Calculated properties

Formula; Space group; System; Theory; Remark; Surface energy [J/m2]
CsHSe; No. 11; (100) facet, 9.5 Å film; MACE-MPA-0 (machine-learned potential); -; 0.21
Li2TeS3; No. 14; (010) facet, 17.0 Å film; DFT (r2SCAN); doubtful: it includes the strain energy of another functional's geometry; 0.42
intermetallic Mo2Pd3; No. 139; (110) facet, 7.7 Å film; MEAM (force field); -; 2.09
scandium arsenide (Sc2As); No. 129; (001) facet, 22.3 Å film; hybrid DFT (HSE06); doubtful: it includes the strain energy of another functional's geometry; 1.16
hafnium titanium indium nitride (HfTiInN); No. 164; (10-10) facet, 8.2 Å film; hybrid DFT (HSE06); doubtful: it includes the strain energy of another functional's geometry; 2.29
scandium vanadium boride (ScVB4); No. 191; (11-20) facet, 9.1 Å film; HSE12; doubtful: it includes the strain energy of another functional's geometry; 3.44
intermetallic Mn4GaAl; No. 65; (100) facet, 5.8 Å film; SevenNet-l3i5 (machine-learned potential); -; 1.57
intermetallic Ti5Fe4Ga; No. 123; (101) facet, 8.6 Å film; SevenNet-0 (machine-learned potential); -; 2.17